DFT results

Within LDA, VGe2 (#139) is found to have a DOS within ~0.4 eV of E_F of 0.457 states/eV per atom.

MnCoPtGa (#216) was studied in r2SCAN, where its DOS within ~0.4 eV of E_F equals 0.262 states/eV per atom, its spin polarisation of the electronic states near the Fermi level equals 42.73 % and its largest on-site spin moment equals 3.609 μB.

Sr4CdInSi2 (Pmm2) (2 + 2 superlattice) was studied in r2SCAN, where its DOS within ~0.4 eV of E_F equals 0.528 states/eV per atom.

Within TPSS, VFeNiPt (P4/mmm) (1 + 1 superlattice) (remark: doubtful) is found to have a DOS within ~0.4 eV of E_F of 0.690 states/eV per atom, a spin polarisation of the electronic states near the Fermi level of -79.26 % and a largest on-site spin moment of 2.540 μB.

PtNiGe (#129) was studied in PBEsol, where its DOS within ~0.4 eV of E_F equals 0.232 states/eV per atom.

NiCu3 (#139) was studied in v2-sregTM, where its DOS within ~0.4 eV of E_F equals 0.494 states/eV per atom.

Within PBEsol, Fe3CuBi2Sb2Te4 (P1) (2 + 2 superlattice) (remark: not the ground state) is found to have a DOS within ~0.4 eV of E_F of 0.877 states/eV per atom, a spin polarisation of the electronic states near the Fermi level of -57.19 % and a largest on-site spin moment of 2.480 μB.

Within r2SCAN, Zr3CuAuIn (#51) (m/n superlattice, m = 2, n = 2) is found to have a DOS within ~0.4 eV of E_F of 0.858 states/eV per atom.

Within optB88-vdW, LuScSe2 (#187) (m/n superlattice, m = 2, n = 2) is found to have a DOS within ~0.4 eV of E_F of 0.467 states/eV per atom.

VPd2 (#71) was studied in PBEsol, where its DOS within ~0.4 eV of E_F equals 0.826 states/eV per atom.

Within rev-vdW-DF2, Fe2CuCo2NiGa2 (P-4m2) is found to have a DOS within ~0.4 eV of E_F of 0.746 states/eV per atom, a spin polarisation of the electronic states near the Fermi level of -44.13 % and a largest on-site spin moment of 2.469 μB.

Within v2-sregTM, LaAmI6 (P-6) (1 + 1 superlattice) (remark: doubtful) is found to have a DOS within ~0.4 eV of E_F of 0.775 states/eV per atom and a spin polarisation of the electronic states near the Fermi level of 85.14 %.

L12 TiAl3 (#221) was studied in PBEsol, where its DOS within ~0.4 eV of E_F equals 0.565 states/eV per atom.

Au2Al (Pnma) was studied in HSE06, where its DOS within ~0.4 eV of E_F equals 0.179 states/eV per atom.

PtWSe4 (#166) (m/n superlattice, m = 1, n = 1) was studied in r²SCAN+rVV10, where its DOS within ~0.4 eV of E_F equals 0.301 states/eV per atom.

Ru2Ge (#62) was studied in r2SCAN, where its DOS within ~0.4 eV of E_F equals 0.824 states/eV per atom.